Computed values

With HSE06-D3//r2SCAN+rVV10, we obtain for EtSH adsorbed on bare α-Al2O3(1-102) (molecularly adsorbed at 0.82 per nm²) (remark: not checked against measurements; at best metastable, as a reacted form is lower in r2SCAN+rVV10) an adsorption energy (negative if bound) of -1.41 eV.